Simulation summary

[r²SCAN on r²SCAN+rVV10 geometries] bare Ru(0001), surface Ru atom (bonded to 9 Ru, and to C and Si of the adsorbate; 0.1 Å above the adsorbate-free surface's top heavy atom) beside reacted SiMe3Cl (split into C3H9Si (on Ru) and Cl (on Ru)), coverage 0.99 per nm² (remark: other products may be lower): Bader atomic charge q(Ru) in the electronic ground state = 0.01 e, Bader charge of Ru with the core hole (hole charge included) = -0.26 e